Task: estimate the a learned potential result for NiCuAl2Si2 (P-4m2) (pair: Cu Ni).
Answer: lowest two-atom swap energy from a machine-learned potential 0.04 eV and ML-potential energy of the most stable other small-cell ordering relative to this one -1 meV/atom